{"compound": "Ni4ZnGa3", "space_group": "#146", "method": "DFT-r2SCAN", "root-mean-square Fermi speed ⟨v_F²⟩^(1/2) [10⁵ m/s]": 4.08, "ωp (E ∥ a) [eV]": 4.60, "plasma frequency for light polarized along b [eV]": 4.60, "ħω_p,c [eV]": 4.53}
{"compound": "Ni5Cu4", "space_group": "#139", "system": "(301) facet, slab: large", "method": "DFT-r2SCAN", "DFT-r2SCAN COOH adsorption energy [eV]": -1.44, "DFT-r2SCAN HCOO adsorption energy [eV]": -1.85, "r2SCAN adsorption energy difference (COOH minus HCOO) [eV]": 0.41}
{"compound": "SnGe2O6", "space_group": "#15", "method": "DFT-r2SCAN", "density [g/cm³]": 5.00, "energy relative to the most stable decomposition products [meV per atom]": 78, "cohesive energy per atom [eV/atom]": 4.88}
{"compound": "SnSiTe3", "space_group": "#162", "method": "r2SCAN+rVV10", "volume per atom [Å3/atom]": 31.5}